DFT results

Compound; Space group; Case; Functional; Remark; Result; experimental value
trigonal ZrNbMo4; P-3m1; lattice parameters set to WNbMo4 values; DFT (PBEsol); -; DOS within ~0.2 eV of EF 0.605 states/eV per atom; -
tetragonal Ti3Te2; I4/mmm; lattice parameters set to Hf3Te2 values; optPBE-vdW; -; wavenumber of the lowest-lying optical phonon at the Brillouin zone centre (negative if imaginary) 48.19 1/cm; -
hexagonal PdO2; P6_3mc; +1.5% (0001) biaxial strain; rev-vdW-DF2; -; atomic volume 11.7 Å³ per atom; -
rhombohedral ScInN2; R3m; -; DFT-LDA; -; E_f -1.27 eV per atom; -
PbSn; R-3m; -; TPSS; -; DOS within ~0.2 eV of EF 0.189 states/eV per atom; -
tetragonal ZrTi2CuO; I4/mcm; -; HSE06 hybrid DFT; doubtful: it includes the strain energy of another functional's geometry; E_f -1.15 eV per atom; -
trigonal GaAlNAs; P3m1; at a pressure of 3 GPa; HSE06 hybrid DFT; -; calculated electronic band gap 0.00 eV; -
cubic SrScIr4; F-43m; lattice parameters set to SrYIr4 values; DFT (PBEsol); without LO-TO splitting; highest Γ-point phonon frequency 208 1/cm; -
monoclinic InAlB2N4; Pm; -; DFT (PBEsol); -; atomic volume 9.0 Å³ per atom; -
SrCd4Se2S3; Immm; -; DFT (PBEsol); -; wavenumber of the lowest-lying optical phonon at the Brillouin zone centre (negative if imaginary) -86.19 1/cm; -
triclinic CF5NS2; P-1; at a pressure of 1 GPa; MACE-MPA-0+D3(BJ) (machine-learned potential); -; wavenumber of the lowest-lying optical phonon at the Brillouin zone centre (negative if imaginary) 57.07 1/cm; -
tetragonal ZrTa2N; P4/nmm; -; LDA+SOC; -; DOS within ~0.2 eV of EF 0.652 states/eV per atom; -
CsPbBr3; Cmcm; -; r2SCAN meta-GGA; -; "wavenumber of the lowest-lying optical phonon at the Brillouin zone centre (negative if imaginary) 24.20 1/cm; mean electronic dielectric constant ε∞ 3.778; long-wavelength refractive index n∞ averaged over polarisation directions 1.944"; -
RbScMnCl6; P312; -; MACE-MPA-0 (machine-learned potential); -; atomic volume 34.5 Å³ per atom; -
monoclinic CuCl3; C2/m; -; r2SCAN+D3(BJ); -; atomic volume 21.7 Å³ per atom; -
tetragonal Ba3Hf2O7; I4/mmm; +1.5% (100) biaxial strain; evGW0@r2SCAN; -; calculated direct gap Eg,dir 5.168 eV; -
RhPd; I41/amd; -; WC; -; atomic volume 14.2 Å³ per atom; -
TaW3; Immm; -; OFR2; -; "DOS within ~0.2 eV of EF 0.358 states/eV per atom; mean Fermi speed 7.827 10⁵ m/s"; -
rhombohedral BaPbTe2; R-3m; -; DFT (PBEsol); -; "elastic constant C13 31.28 GPa; elastic constant C33 54.90 GPa; elastic constant C44 33.41 GPa; Poisson's ratio (Voigt–Reuss–Hill average) 0.278; aggregate compressional wave velocity VP 3.113 km/s; shear sound speed (polycrystalline) 1.726 km/s"; -
orthorhombic CsTlTaSI5; Imm2; -; r2SCAN meta-GGA; -; E_f -1.07 eV per atom; -
rhombohedral Zn2SnSiO6; R3; -; DFT (PBEsol); -; effective mass of electrons 0.25 mₑ; -
tetragonal InSb; I4/m; lattice parameters set to InBi values; HISS; -; calculated electronic band gap 0.00 eV; unstrained InSb (ZnS type, F-43m): band gap = 0.17 eV (298 K)
Al2InP3; P3m1; -; r2SCAN+D3(BJ); -; atomic volume 21.8 Å³ per atom; -
orthorhombic SrCaCdAsP; Cmc2_1; -; LAK; -; reciprocal of the direction-averaged inverse hole effective mass 0.365 mₑ; -
orthorhombic BiMoN3; Pmc2_1; lattice parameters set to YMoN3 values; DFT (PBEsol); -; calculated direct gap Eg,dir 0.618 eV; -
CdAlPSe; R3m; -; DFT-LDA; without LO-TO splitting; highest Γ-point phonon frequency 412 1/cm; -
rhombohedral Ag3NbS3Se; R3m; -; DFT (PBEsol); -; θD from the mean sound velocity 195.1 K; -
rhombohedral Lu2ScF9; R-3; -; PET-MAD-S 1.6 (machine-learned potential); -; atomic volume 13.1 Å³ per atom; -
LaPdAl4Ge2; R-3m; -; DFT (PBEsol); -; wavenumber of the lowest-lying optical phonon at the Brillouin zone centre (negative if imaginary) 66.48 1/cm; -
palmierite-type Sr3V2O8; -; -; r2SCAN+D3(BJ)-ATM; -; "mean electronic dielectric constant ε∞ 3.612; long-wavelength refractive index n∞ averaged over polarisation directions 1.901; extraordinary minus ordinary refractive index 0.012"; -
orthorhombic ZrGeO4; Cmmm; -; DFT (PBEsol); -; E_f -2.54 eV per atom; -
Ga3BP4; P-4m2; -; r2SCAN meta-GGA; -; effective mass of electrons 0.35 mₑ; -